## Sr2CaBN3 (P4/mmm, tetragonal)
PET-OMAD-S (machine-learned potential) results
bulk modulus K: 75 GPa

## ZrHf2Se4Te2 (P3m1, trigonal)
rVV10 results
bulk modulus K: 32 GPa

## CsScS2 (R-3m, rhombohedral)
SevenNet-l3i5 (machine-learned potential) results
bulk modulus K: 47 GPa

## Ti2Mn3Fe (R-3m)
SevenNet-0 (machine-learned potential) results
bulk modulus K: 168 GPa

## La2ScSnN (P4/mmm, tetragonal)
DFT-PBEsol results
bulk modulus K: 85 GPa

## WMoPt2 (Pmmm)
DFT-HSE06 results
bulk modulus K: 319 GPa

## BeZnS2 (P-4m2, tetragonal)
PET-MAD-S 1.6 (machine-learned potential) results
bulk modulus K: 83 GPa

## SrIrAs (P63/mmc, hexagonal)
PET-OMat-S (machine-learned potential) results
bulk modulus K: 80 GPa

## Sc2AlP (Cmcm, orthorhombic)
DFT-PBEsol results
bulk modulus K: 85 GPa

## InAlB2P4 (Pmm2)
DFT (LDA) results
bulk modulus K: 113 GPa

## KRhSe2 (P-3m1, trigonal)
DFT-PBEsol results
bulk modulus K: 58 GPa

## LiCuH (P4/mmm)
DFT-PBEsol results
bulk modulus K: 70 GPa